Calculated properties

Within r2SCAN, Fe5Co6Ge (Immm) is found to have a volume per atom of 11.5 Å3/atom. RhAsP (P2_1/c, no. 14) was studied in PBEsol, where its volume per atom equals 16.0 Å3/atom.